Calculated properties

Q: What does r²SCAN+rVV10 give for the SrNi₂F₆(112̄0) surface (P3̄1m, no. 162) (t_film = 10.4 Å)?
A: The magnetic moment is 0.4 Bohr magnetons per atom.

Q: What does r²SCAN+SOC give for Pb at the Ga position (Pb_Ga) in Ni₂AuGa (P4/mmm, no. 123) (1/8 substitution) (remark: doubtful: it includes the strain energy of another functional's geometry)?
A: The substitution energy E_sub is 1.7 eV.

Task: estimate the PBEsol result for Mg at the Mn position (Mg_Mn) in CuMnAs (P4/nmm, no. 129) (1/8 substitution).
Answer: lattice parameter a 3.640 Å, unit cell dimension c 6.339 Å, ⟨d⟩ from the doped site to its 5 NNs 2.658 Å and change in cell volume per atom 3.184 %

Task: estimate the PBEsol result for AuAgIn4 (P4/mmm) (remark: without LO-TO splitting).
Answer: ω_max(Γ) 151 cm^-1

Task: estimate the HSE03 result for ScZrRuFe (F4̄3m, no. 216).
Answer: density of states within about 0.2 eV of the Fermi energy 0.392 states/eV per atom and ⟨vF⟩ 7.042 10⁵ m/s

Q: What does BEEF-vdW give for the full-Heusler CrCo₂Ge(110) surface (t_film = 4.0 Å) (remark: doubtful: it includes the strain energy of another functional's geometry)?
A: The γ_surf is 1.9 J/m².

Task: estimate the BLYP result for SrVZnF₆ (P312, no. 149).
Answer: maximum local spin moment 2.718 μ_B

Q: What does PBEsol give for K₂PtI₂Br₂ (Cmmm, no. 65)?
A: The average electron effective mass is 0.49 m0.

Q: What does HSE06 give for neutral Ga on the P site (Ga_P) (site 4 of 5) in Ga₈P₅Sb₃ (Pm, no. 6) (32-atom cell, chemical potentials of the pure elements) (remark: doubtful: it includes the strain energy of another functional's geometry)?
A: The E_f is 2.4 eV.

Q: What does SevenNet-l3i5 (machine-learned potential) give for the (100) surface of Sc4CS3 (I4/mmm) (7.6 Å film)?
A: The γ_surf is 0.6 J/m².

Q: What does r²SCAN+rVV10 give for the neutral Cd vacancy (V_Cd) (next to 1 Se and 3 Te) in Cd₄Zn₃Se₂Te₅ (R3m, no. 160) (42-atom cell, chemical potentials of the pure elements) (remark: doubtful: it includes the strain energy of another functional's geometry)?
A: The E_f is 2.6 eV.

Task: estimate the r2SCAN result for Hf at the Ti position (Hf_Ti) in TiNbAlC (P3̄m1, no. 164) (1/8 substitution).
Answer: density of states within about 0.4 eV of the Fermi energy 0.327 states/eV per atom

Q: What does HISS+SOC give for the (110) surface of Cs3IrH6 (Fm-3m) (12.7 Å film)?
A: The theoretical bandgap energy is 2.6 eV.

Q: What does mBEEF give for the MgYPt₂(110) surface (Fm3̄m, no. 225) (t_film = 7.0 Å) (remark: doubtful: it includes the strain energy of another functional's geometry)?
A: The γ_surf is 1.1 J/m².

Task: estimate the r2SCAN result for the (001) surface of aluminum vanadate (AlVO₄) (C2/m, no. 12) (t_film = 12.1 Å).
Answer: CBM depth below vacuum 5.0 eV

Task: estimate the HSE06 result for the (100) surface of BaFe2Se4 (I4/m) (3.8 Å film).
Answer: magnetic moment 0.9 Bohr magnetons per atom

Task: estimate the OFR2 result for CaMg₂Pt (Pnma, no. 62).
Answer: density of states within about 0.4 eV of the Fermi energy 0.479 states/eV per atom

Task: estimate the MACE-MPA-0 (machine-learned potential) result for the neutral Y vacancy (V_Y) in YFe₂GeP (I4mm, no. 107) (25-atom cell, chemical potentials of the pure elements).
Answer: E_f 3.8 eV

Q: What does WC give for BaGa₃Al (I4mm, no. 107)?
A: The density of states within about 0.2 eV of the Fermi energy is 0.293 states/eV per atom.

Q: What does r²SCAN+rVV10 give for the CaV₃O₈(110) surface (C2/m, no. 12) (t_film = 9.3 Å)?
A: The maximum local spin moment is 0.622 μ_B.

Task: estimate the LDA result for Zn at the Pt position (Zn_Pt) in diplatinum silicide (Pt₂Si) (I4/mmm, no. 139) (6.25% Zn doping).
Answer: density of states within about 0.4 eV of the Fermi energy 0.328 states/eV per atom

Q: What does SevenNet-0 (machine-learned potential) give for Ti₄NiPt₃Ge₄ (P4̄3m, no. 215)?
A: The mean atomic volume is 17 Å3/atom.

Q: What does r2SCAN give for NiCu₅ (Amm2, no. 38)?
A: The density of states within about 0.4 eV of the Fermi energy is 0.496 states/eV per atom.

Task: estimate the rev-vdW-DF2 result for the (010) surface of CaRhBi (Pnma) (4.7 Å film).
Answer: density of states within about 0.2 eV of the Fermi energy 0.601 states/eV per atom

Q: What does r2SCAN give for Sc₆PtCu₅ (Cmmm, no. 65)?
A: The formation enthalpy is -0.5 eV atom⁻¹.

Task: estimate the r2SCAN result for stannite Cu₂CdGeTe₄.
Answer: lattice parameter a 6.183 Å and unit cell dimension c 11.99 Å
Measurements on Cu2CdGeTe4 (I-42m) find a = 6.14 Å (tetragonal, XRD).

Q: What does r2SCAN give for In at the Zn position (In_Zn) (site 1 of 2) in Mg₄Zn₃O₇ (R3̄m, no. 166) (16.7% In doping) (remark: doubtful)?
A: The net magnetic moment of the simulation cell (spin only) is 0.156 μ_B and the maximum local spin moment is 0.045 μ_B.

Q: What does r2SCAN give for a sheet of Sn₃Se₄?
A: The WF is 5.2 eV.

Q: What does r2SCAN give for the (11-20) surface of Li2SrSe2 (P-3m1) (12.9 Å film)?
A: The E_vac − E_VBM is 5.0 eV.

Task: estimate the PBEsol result for the (010) surface of BaCo2Ga5 (Immm) (13.7 Å film).
Answer: WF 3.8 eV

Q: What does PBEsol give for Ir at the Al position (Ir_Al) in A15 V₃Al (1/8 substitution)?
A: The substitution energy E_sub is -1.9 eV.

Q: What does rev-vdW-DF2 give for Bi₈Te₉S₃ (Pm, no. 6)?
A: The formation enthalpy is -0.2 eV atom⁻¹.